DFT results

| Formula | Symmetry | Functional | Atomic volume [Å^3/atom] |
|---|---|---|---|
| Sr₂YAlO₅ | P2₁/c, No. 14 | r²SCAN | 14.7 |
| ThPH | P6₃/mmc, No. 194 | LDA | 16.6 |
| HfMnSiH | P4/nmm, No. 129 | r²SCAN | 11.8 |
| Ti3SiO6 | P212121 | r2SCAN+U | 11.3 |
| Sn₃O₅ | P2₁/c, No. 14 | r2SCAN+rVV10 | 13.8 |
| SnSiSe₃ | Cc, No. 9 | rev-vdW-DF2 | 29.1 |
| MgFe₃Al₂ | P3̄m1, No. 164 | r²SCAN | 13.8 |
| InGaV₂O₆ | C2/m, No. 12 | r2SCAN+U | 11.6 |